First-principles data

PBE0-D3(BJ) on r2SCAN+rVV10 geometries run on organosilicate glass (SiCOH) with two methyl groups to three Si (modelled as Si27C18O45H54), reaction Si-O + CH3OH → Si-OCH3 + H-O of one molecule with one Si-O bond, at one 1.62 Å bond picked as typical, with the attacked Si bonded to 4 O, and the leaving O to 2 Si at an angle of 145° to the bond (remark: barely checked against measurements; the glass is a bond-switching model; probably about 0.2 eV too low, to judge by coupled cluster on molecules) finished: energy of the transition state with respect to the separated reactants (free molecule and glass) = 1.42 eV, ΔE‡ relative to the molecule's lowest minimum beside the bond = 1.92 eV
rev-vdW-DF2//r2SCAN+rVV10 run on bare Ru(0001) slab, reaction Hf(NMe2)4 → C8H23HfN4* + H* (by C-H scission; Hf(NMe2)4 = tetrakis(dimethylamido)hafnium) at a full inhibitor layer of 1-hexyne (bound by BuCCH → C6H9* + ½ H2; 6.3 per nm²), A = 1.57 nm² per cell (remark: not checked against measurements; a surface atom is drawn up, over an unknown barrier; from a constrained structure, not a true saddle) finished: apparent activation energy relative to the separated reactants = 6.15 eV, ΔE‡ (from the adsorbed state) = 6.69 eV, change in transition-state energy on inhibition, inhibited minus uninhibited, most favourable site on each surface = 8.99 eV
HSE06-D3(BJ)//r2SCAN+rVV10 run on hydroxylated m-ZrO2(-111) surface (4.5 bridging OH/nm²), reaction O-H* + Hf(NMe2)4 → O-Hf(NMe2)3* + HNMe2 (Hf(NMe2)4 = tetrakis(dimethylamido)hafnium) at a full inhibitor layer of aniline (bound by aniline + OH* → C6H6N* + H2O; 2.3 per nm²), A = 1.33 nm² per cell (remark: not checked against measurements; the top may be a constrained point on the way into the layer) finished: apparent activation energy relative to the separated reactants = -0.80 eV, change in transition-state energy on inhibition, inhibited minus uninhibited, most favourable site on each surface = 1.91 eV
rev-vdW-DF2//r2SCAN+rVV10 run on bare W(110), reaction Mo(CO)6 → Mo(CO)5* + CO* at a full inhibitor layer of bis(dimethylamino)dimethylsilane (bound by SiMe2(NMe2)2 → SiC4H12N* + C2H6N*; 1.3 per nm²), less one molecule per cell,, 1.48 nm² cell (remark: not checked against measurements; an unconfirmed saddle) finished: apparent activation energy relative to the separated reactants = -4.51 eV, ΔE‡ (from the adsorbed state) = 0.05 eV, change in transition-state energy on inhibition, inhibited minus uninhibited, most favourable site on each surface = 0.34 eV
rev-vdW-DF2//r2SCAN+rVV10 run on methylated amorphous SiO2 with 2.8 Si-CH3/nm² and 1.4 OH/nm² (model of SiOCH), reaction Ru(tmm)(CO)3 → Ru(tmm)(CO)2* + CO (Ru(tmm)(CO)3 = tricarbonyl(trimethylenemethane)ruthenium) at a full inhibitor layer of (dimethylamino)dimethyl(octyl)silane (bound by SiMe2(nOct)(NMe2) + H* → SiC10H23* + C2H7N; 0.7 per nm²), A = 1.45 nm² per cell (remark: not checked against measurements; one patch of a glass that a learned potential made; the slab may have a lower form) finished: apparent activation energy relative to the separated reactants = 1.54 eV, ΔE‡ (from the adsorbed state) = 2.03 eV, change in transition-state energy on inhibition, inhibited minus uninhibited, most favourable site on each surface = 0.33 eV, E(adsorbed products) − E(separated reactants) = 1.23 eV, overall reaction energy, separated reactants to separated products = 1.43 eV
rev-vdW-DF2//r2SCAN+rVV10 run on a-Ta2O5 with a surface OH coverage of 4.7 per nm², reaction Ru(tmm)(CO)3 → Ru(tmm)(CO)2* + CO (Ru(tmm)(CO)3 = tricarbonyl(trimethylenemethane)ruthenium) at a full inhibitor layer of aniline (bound by aniline + OH* → C6H6N* + H2O; 3.9 per nm²), A = 1.27 nm² per cell (remark: not checked against measurements; from a constrained structure, not a true saddle; one patch of a glass that a learned potential made; the slab has a lower form) finished: apparent activation energy relative to the separated reactants = 3.81 eV, ΔE‡ (from the adsorbed state) = 4.27 eV, change in transition-state energy on inhibition, inhibited minus uninhibited, most favourable site on each surface = 2.93 eV
optB88-vdW//r2SCAN+rVV10 run on clean TiN(100), reaction Ru(EtCp)(dmpd) → Ru(dmpd)* + EtCp* (Ru(EtCp)(dmpd) = (2,4-dimethylpentadienyl)(ethylcyclopentadienyl)ruthenium) at a full inhibitor layer of butylphosphonic acid (bound by BuPO3H2 → PC4H10O3* + ½ H2; 5.6 per nm²), A = 1.78 nm² per cell (remark: not checked against measurements; a surface atom is drawn up, over an unknown barrier; from a constrained structure, not a true saddle; its electronic state is in doubt) finished: apparent activation energy relative to the separated reactants = 10.54 eV, ΔE‡ (from the adsorbed state) = 11.15 eV, change in transition-state energy on inhibition, inhibited minus uninhibited, most favourable site on each surface = 10.35 eV
rev-vdW-DF2//r2SCAN+rVV10 run on amorphous Si3N4 surface with 4.3 NH2 nm⁻² and 4.3 NH nm⁻², reaction N-H* + HfCl4 → N-HfCl3* + HCl at a full inhibitor layer of 1,2,4-triazole (bound by triazole + NH2* → C2H2N3* + NH3; 3.4 per nm²), less one molecule per cell,, A = 1.16 nm² per cell (remark: not checked against measurements; an unconfirmed saddle; its edge-sharing tetrahedra may be unusually reactive; one patch of a glass that a learned potential made; the slab has a lower form) finished: apparent activation energy relative to the separated reactants = 0.51 eV, ΔE‡ (from the adsorbed state) = 2.31 eV, change in transition-state energy on inhibition, inhibited minus uninhibited, most favourable site on each surface = 1.58 eV